rhombohedral germanium monosulfide (GeS) in R3m, rhombohedral / r2SCAN+rVV10 / exfoliation energy normalised by in-plane area 11.9 meV Å⁻²